Within r²SCAN, orthorhombic Ca3Ru2O7 (Cmc21) is found to have a surface energy γ of the lowest-energy face in its most stable termination of 0.88 J/m^2 and a WF of the most easily formed facet in its most stable termination of 2.58 eV. cubic Sc6Mg2O (Fm-3m) was studied in r²SCAN, where its surface energy γ of the lowest-energy face in its most stable termination equals 1.05 J/m^2 and its WF of the most easily formed facet in its most stable termination equals 3.77 eV. hexagonal Th5Ge3 (P63/mcm) was studied in r²SCAN, where its surface energy γ of the lowest-energy face in its most stable termination equals 1.10 J/m^2 and its WF of the most easily formed facet in its most stable termination equals 3.23 eV. Within r²SCAN, orthorhombic NiPd2Te2 (Ibam) is found to have a surface energy γ of the lowest-energy face in its most stable termination of 0.19 J/m^2 and a WF of the most easily formed facet in its most stable termination of 4.61 eV. Within r²SCAN, tetragonal Ta5W4 (I4/mmm) is found to have a surface energy γ of the lowest-energy face in its most stable termination of 2.84 J/m^2 and a WF of the most easily formed facet in its most stable termination of 3.97 eV. Within r²SCAN+rVV10, hexagonal Ni2BiTe (P-6m2) is found to have a surface energy γ of the lowest-energy face in its most stable termination of 0.28 J/m^2 and a WF of the most easily formed facet in its most stable termination of 4.87 eV. Within r²SCAN, Sc4NiCd3 (P4/mmm) is found to have a surface energy γ of the lowest-energy face in its most stable termination of 1.12 J/m^2. hexagonal InHf3N2 (P63/mmc) was studied in r²SCAN, where its surface energy γ of the lowest-energy face in its most stable termination equals 1.67 J/m^2 and its WF of the most easily formed facet in its most stable termination equals 3.42 eV. Within r²SCAN, Sc3MgCd4 (I4/mmm) is found to have a surface energy γ of the lowest-energy face in its most stable termination of 0.98 J/m^2 and a WF of the most easily formed facet in its most stable termination of 3.99 eV. Within r²SCAN, orthorhombic ScMg2Ni (Cmcm) is found to have a surface energy γ of the lowest-energy face in its most stable termination of 0.75 J/m^2 and a WF of the most easily formed facet in its most stable termination of 3.46 eV. Within r²SCAN+rVV10, Ta3AsTe3 (P63/m) is found to have a surface energy γ of the lowest-energy face in its most stable termination of 0.46 J/m^2 and a WF of the most easily formed facet in its most stable termination of 4.89 eV. Within r²SCAN, monoclinic NbFe3Al2 (C2/m) is found to have a surface energy γ of the lowest-energy face in its most stable termination of 1.93 J/m^2 and a WF of the most easily formed facet in its most stable termination of 4.27 eV.